revPBE run on tetragonal CuAl (space group P4/mmm, tetragonal), (110) surface, 4.1 Å thick layer (remark: doubtful: it includes the strain energy of another functional's geometry) finished: surface energy = 1.04 J/m2
EAM (force field) run on orthorhombic W3Re (space group Immm, orthorhombic), (010) surface, 8.9 Å thick layer finished: surface energy = 2.29 J/m2
PBEsol run on orthorhombic TiSiO4 (space group Pmn21, orthorhombic), (100) surface, 5.6 Å thick layer (remark: doubtful: a label or description may not fit the structure that was computed) finished: surface energy = 1.04 J/m2
r2SCAN+D3(BJ) run on In (space group I4/mmm), (001) surface, 20.2 Å film (remark: doubtful: it includes the strain energy of another functional's geometry) finished: surface energy = 0.55 J/m2 [experiment: In (I4/mmm): mean surface energy 0.63 J/m² (generally measured just below melting point)]